Computed values

near-interfacial V_O defect with one N atom added, a-HfO2 on a-In3GaZn2O8, distance from interface 2 into the amorphous HfO2: 0.0 Å; DFT-HSE06 (remark: one site in one model; shallow levels aren't counted; includes a wider rearrangement of the stack); stable charge with the Fermi level at the VBM of amorphous In3GaZn2O8: 4 e; stable charge with the Fermi level at the CBM of amorphous In3GaZn2O8: -1 e